crystal, space group, theory, remark, total magnetic moment per atom [μB/atom]
Sr₃GeN₃, R3̄, r²SCAN, -, 0.00
CuBSeS, I212121, r²SCAN, -, 0.00
orthorhombic LaYO3, Pnma, r²SCAN, -, 0.00
In₂CrS₄ (indium chromium sulfide), Imma, r²SCAN, the magnetic order is undecided, 0.00